First-principles data

PdMnTe [R3m, #160] by SevenNet-0 (machine-learned potential) → heat of formation -0.24 eV atom⁻¹
IrFe2 [Cmcm, #63] by MACE-MPA-0 (machine-learned potential) (remark: not the ground state) → volume per atom 12.9 Å3/atom
AuSrAs [P-6m2, #187] by vdW-DF → bulk elastic modulus 51 GPa
Mn6PdFe2 [C2/m, #12] by DFT-r2SCAN (remark: not the ground state; doubtful) → D(E) averaged from about 0.2 eV below to about 0.2 eV above EF 0.862 states/eV per atom, spin polarization P close to the Fermi level -6.57 %, maximum local spin moment 3.103 Bohr magnetons
SnCdCu2S3Se [P1, #1] by PET-OMAD-S (machine-learned potential) → relative energy taking the Cm atomic ordering with 67% unlike-species pairs as zero 3.589 meV per atom
Mn2Ge [P63/mmc, #194], -1% strain applied along the [0001] axis by DFT-r2SCAN → computed band gap Eg 0.00 eV
Nb2PtLi3 [Pmm2] by PET-OMat-S (machine-learned potential) (remark: doubtful: it relaxed to a cell whose proportions differ from the given one's by over 8%) → lowest zone-center optical phonon frequency (negative if imaginary) 36.25 1/cm
Cu7Al [P-6m2, #187] by BLYP → D(E) averaged from about 0.2 eV below to about 0.2 eV above EF 0.242 states/eV per atom